DFT results

Within DFT-r2SCAN, SmPdCd (P-62m) (remark: 4f moments left out) is found to have a net magnetic moment μ of 0.00 Bohr magnetons per atom.